Crystal & Space group & Case & Functional & Result \\
\hline
Al$_{2}$SeS & - & 2D form & PBE & IP 5.28 eV \\
RuIr & P4/mmm & - & r2SCAN & heat of formation -0.03 eV per atom \\